Q: What does optB88-vdW//rev-vdW-DF2 give for adsorbed NO on the Al/Ru-terminated (110) surface of RuAl (periodic surface cell of 1.01 square nanometres) (remark: not checked against measurements)?
A: The mean adsorption energy per adsorbate (negative if bound) (1.0 per nm²) is -2.78 eV, the mean adsorption energy per adsorbate (negative if bound) (3.9 per nm²) is -2.91 eV, the mean adsorption energy per adsorbate (negative if bound) (5.9 per nm²) is -2.88 eV, the mean adsorption energy per adsorbate (negative if bound) (7.9 per nm²) is -2.85 eV, the mean adsorption energy per adsorbate (negative if bound) (8.9 per nm²) is -2.62 eV and the mean adsorption energy per adsorbate (negative if bound) (11.8 per nm²) is -2.16 eV.

Q: What does rev-vdW-DF2 give for an adlayer of MoO3 on Mo(321) (1.11 nm² cell) (remark: not checked against measurements; lies above a mixture of thinner and denser layers in rev-vdW-DF2)?
A: The mean adsorption energy per adsorbate (negative if bound) (4.5 per nm²) is -6.76 eV.

Task: estimate the r2SCAN+rVV10//rev-vdW-DF2 result for an adlayer of CO on Si/Ti-terminated Ti5Si3(0001) (1.44 nm² cell) (remark: not checked against measurements; run without spin, with rev-vdW-DF2's change with spin added).
Answer: mean adsorption energy per adsorbate (negative if bound) (2.8 per nm²) -2.30 eV and mean adsorption energy per adsorbate (negative if bound) (4.2 per nm²) -1.91 eV